Compound & Symmetry & Functional & Result \\
\hline
Ba$_{4}$LaPd$_{3}$O$_{12}$ & C2/m, monoclinic & r²SCAN & distance between the nearest palladium and oxygen atoms 1.94 Å; distance between the nearest lanthanum and oxygen atoms 2.31 Å; distance between the nearest barium and oxygen atoms 2.72 Å \\
YBi$_{2}$NiO$_{6}$ & R3, rhombohedral & r²SCAN+U & electron mass m* in the basal (ab) plane 12 mₑ \\
YNi2Si2 & P4/nmm & r²SCAN & unscreened Drude ħω_p 5.02 eV; smallest principal Drude plasma energy ħω_p 4.17 eV; lowest plasmon energy 17.29 eV; LSPR quality factor −ε′/ε″ (λ = 633 nm) 0.16; solar absorptance at zero transmittance 42 %; daylight transmittance of a 10 nm film 37 % \\
Cu2P3O10 & P21/m & r²SCAN & 3d-projected local density of states at the Fermi level per eV per copper atom 0.55; 3p-projected local density of states at the Fermi level per eV per phosphorus atom 0.010; 2p-projected local density of states at the Fermi level per eV per oxygen atom 0.086 \\
Rb$_{2}$Au$_{2}$Sn & C2/c, monoclinic & r²SCAN & unscreened Drude ħω_p 2.44 eV; smallest principal Drude plasma energy ħω_p 1.93 eV; lowest plasmon energy 7.20 eV; LSPR quality factor −ε′/ε″ (λ = 633 nm) 0.08; solar absorptance at zero transmittance 51 %; daylight transmittance of a 10 nm film 40 % \\
PtVTe$_{4}$ & C2/m, monoclinic & r²SCAN+rVV10 & average net Bader charge per Pt atom -0.42 e; average net Bader charge per V atom 1.14 e; average net Bader charge per Te atom -0.18 e \\
BaAgGe & Imm2, orthorhombic & r²SCAN & EFG V$_{zz}$ (Ag) 17.9 ×10²¹ V/m²; EFG asymmetry parameter η at the Ag site 0.25; EFG V$_{zz}$ (Ge) 8.19 ×10²¹ V/m²; EFG asymmetry parameter η at the Ge site 0.07; size of the Ge NMR quadrupolar coupling C$_{Q}$ 38.8 MHz; highest nuclear quadrupole resonance frequency of germanium 6.46 MHz \\
Sc$_{4}$GaS$_{2}$ & Cmcm, orthorhombic & r²SCAN & unscreened Drude ħω_p 2.45 eV; smallest principal Drude plasma energy ħω_p 1.68 eV; lowest plasmon energy 16.89 eV; solar absorptance at zero transmittance 50 %; daylight transmittance of a 10 nm film 34 %; spectral width of the hyperbolic regime 0.00 eV \\
Ta$_{5}$SnB$_{2}$ & I4/mcm, tetragonal & r²SCAN & first-neighbor distance r(B–B) 2.30 Å; distance between the nearest tantalum and boron atoms 2.43 Å; distance between the nearest tantalum and tin atoms 2.78 Å \\
SrNbO$_{3}$ & P4/mbm, tetragonal & r²SCAN & elastic stiffness C11 266 GPa; elastic stiffness C12 123 GPa; elastic stiffness C13 120 GPa; elastic stiffness C33 370 GPa; elastic stiffness C44 72.7 GPa; elastic stiffness C66 138 GPa \\
MgRuZn2 & P4/mmm & r²SCAN & unscreened Drude ħω_p 5.25 eV; smallest principal Drude plasma energy ħω_p 4.45 eV; lowest plasmon energy 15.27 eV; solar absorptance at zero transmittance 46 %; daylight transmittance of a 10 nm film 39 %; spectral width of the hyperbolic regime 0.00 eV \\
C$_{14}$H$_{14}$O$_{7}$Zn & P2$_{1}$, monoclinic & r²SCAN+rVV10 & splitting of the top two valence bands 0.19 eV \\
AgCuSe & Pnma & r²SCAN & electron effective mass along the b axis 0.39 mₑ; electron effective mass along c 0.58 mₑ; electron effective mass along [100] 0.82 mₑ \\
TlInRe$_{2}$O$_{8}$ & P$\bar{3}$m1, trigonal & r²SCAN & calculated E$_{g}$^dir (with SOC) 2.89 eV \\
CdHfGeO5 & C2/c & r²SCAN & band gap E$_{g}$ neglecting spin-orbit coupling (r2SCAN) 3.14 eV \\
CrIr$_{5}$ & Cmmm, orthorhombic & r²SCAN & volume dependence of the magnetic moment, ∂ln m/∂ln V 3.03; bulk modulus −V(∂P/∂V) 325 GPa \\